compound, symmetry, case, theory, result
ordered Cs0.5K0.5I, #164, -, DFT (PBE), elastic Debye temperature 101.9 K
Ti3Co3Ge2Si, #174, under biaxial strain of -0.75% in the (10-10) plane, DFT (PBEsol), volume 13.0 Å³ per atom